Computed values

amorphous HfO₂ surface at a coverage of 6.7 OH per nm², O atom (bonded to C, and to Hf of the surface; accepting an H bond from O) of intact adsorbed HCHO, surface coverage 0.84 nm⁻² | r²SCAN on r²SCAN+rVV10 geometries (remark: one small patch, and a learned potential made the glass; at best metastable, as a reacted form is lower; a bond of the surface opens) | O Bader charge (ground state): -1.25 e | Bader charge on core-ionised O, counting the hole's positive charge: -0.72 e | Bader electrons gained by the adsorbate upon core-hole creation (overestimates the charge transfer): 0.31
monoclinic gallium oxide, Ge on the Ga site neighboring Mg on the Ga site, q = 0, 4-fold and 6-fold coordinated Ga sites, host Ga–O bond lengths 1.84–1.87 Å and 1.94–2.07 Å, respectively | r2SCAN | mean Bader charge on the 2 O atoms in the lower-valued of 2 groups at 3.0 Å from the defect centre: -1.35 e | O QTAIM charge (single atom, 3.0 Å from the defect centre, higher-valued of 2 site types there): -1.29 e | Bader atomic charge at a single O site (distance to defect centre: 3.1 Å): -1.31 e | Bader atomic charge at a single O site (distance to defect centre: 3.7 Å): -1.34 e | Bader atomic charge at a single Ga site (distance to defect centre: 4.0 Å): 2.00 e | Bader atomic charge at a single Ga site (distance to defect centre: 4.1 Å): 1.91 e
hydroxylated hexagonal La₂O₃(0001) surface at a coverage of 10.0 OH nm⁻², surface O atom (bonded to H and 2 La; donating an H bond to O; 0.1 Å above the adsorbate-free surface's top heavy atom) beside the adsorbed product of the step O-Zr(NEtMe)3* + H2O → O-Zr(NEtMe)2(OH)* + HNEtMe (earlier: Zr(NEtMe)4 binds at O-H and loses NEtMe as HNEtMe), surface coverage 0.83 nm⁻² | r²SCAN on r²SCAN+rVV10 geometries (remark: one of several forms of this termination; the surface is metastable, as it has a lower form; the product may have lower forms) | O Bader charge (ground state): -1.37 e
baddeleyite (zirconia), Hf on the Zr site neighboring interstitial H, charge +1, atom: O with 1 H at 0.98 Å, 1 Hf at 2.18 Å, 2 Zr at 2.22 to 2.31 Å and 1 O at 2.60 Å, 1.0 Å from the defect | r2SCAN | net Bader charge on O in the ground state: -1.33 e | Bader charge difference Δq of O (defective minus pristine crystal): -0.03 e